| crystal | symmetry | method | bulk modulus B0 [GPa] | lab value |
|---|---|---|---|---|
| beta-lithium sulfate | - | r2SCAN meta-GGA | 41 | Li2SO4 (fcc, Fm-3m): bulk modulus 19.7 GPa (single crystal, 920 K, from elastic constants, Brillouin scattering) |
| LiCo2Ni8 | C2/m | r2SCAN meta-GGA | 186 | - |
| AlSbO4 | I-4 | r2SCAN meta-GGA | 17 | - |
| Ca3NbO6 | R-3 | r2SCAN meta-GGA | 109 | - |
| Ti3Tc2Al | Fd-3m | r2SCAN meta-GGA | 160 | - |
| Sr3CoNbO7 | Aea2 | r2SCAN meta-GGA | 118 | - |
| RbPrMn4P4 | P4/mmm | r2SCAN meta-GGA | 48 | - |
| Mn5Ga | Cmmm | r2SCAN meta-GGA | 83 | - |
| MgAl2Se4 | I-4 | r2SCAN+rVV10 | 40 | - |
| Ti4SiC2 | Cmcm | r2SCAN meta-GGA | 189 | - |
| cubic potassium aluminate | - | r2SCAN meta-GGA | 100 | - |
| AgCuI2 | I-42d | r2SCAN meta-GGA | 36 | - |
| CaRh4Si3 | P4/mmm | r2SCAN meta-GGA | 152 | - |
| Mn2Co2Al7 | C2/m | r2SCAN meta-GGA | 122 | - |
| BiTe | P-3m1 | r2SCAN+rVV10 | 32 | - |
| La2Pt2O7 | Fd-3m | r2SCAN meta-GGA | 192 | - |
| Ti3SnO8 | P2 | r2SCAN+U | 219 | - |
| PdInSb | P42/mmc | r2SCAN+rVV10 | 93 | - |
| perovskite SmVO3 | - | r2SCAN+U | 198 | - |
| Mg3TeSe2 | Cc | r2SCAN+rVV10 | 46 | - |
| AgRhS2 | R3m | r2SCAN meta-GGA | 98 | - |
| Na3BS3 | C2/c | r2SCAN meta-GGA | 23 | - |
| SnV2O6 | C2/m | r2SCAN+U | 217 | - |
| LiCdCl3 | C2/m | r2SCAN meta-GGA | 23 | - |
| AlRu2O6 | P42/mnm | r2SCAN meta-GGA | 253 | - |
| KTm2Ag3Se5 | Cmcm | r2SCAN+rVV10 | 47 | - |
| Nb5Ge4 | Pnma | r2SCAN meta-GGA | 178 | - |
| NiRh3 | I4/mmm | r2SCAN meta-GGA | 257 | - |
| cadmium tetraphosphide | P21/c | r2SCAN meta-GGA | 64 | - |
| PtSnSi | R-3m | r2SCAN+rVV10 | 95 | - |
| TiCoSi | Pnma | r2SCAN meta-GGA | 186 | - |
| Sc2Ni2Pb | Cmmm | r2SCAN meta-GGA | 93 | - |